GGA-PBE run on B20 NiSi in P213, (001) surface, 11.3 Å film finished: mean nearest-neighbor separation = 2.333 Å, height difference between the highest and lowest nuclei in the film = 9.978 Å, shortest interatomic distance = 2.272 Å
GGA-PBE run on BiSbI6, 2D form finished: mean nearest-neighbor separation = 3.067 Å, thickness excluding van der Waals radii = 3.609 Å, a = 7.747 Å, mean nearest-neighbour (NN) distance of bismuth for a coordination number of 6 = 3.118 Å, mean nearest-neighbour (NN) distance of antimony for a coordination number of 6 = 3.060 Å